Computed values

* Ag₃SbS₄ (Pmn2₁), Oᵢ: r2SCAN, against HSE06's band edges defect's donor level, below the conduction-band bottom 0.82 eV, defect's deepest level, from the nearer band edge 0.37 eV
* TiGeTe₆ (C2/m), Liᵢ: r2SCAN+rVV10, against HSE06's band edges defect's donor level, below the conduction-band bottom 0.04 eV, defect's acceptor level, above the valence-band top 0.52 eV, defect's deepest level, from the nearer band edge 0.04 eV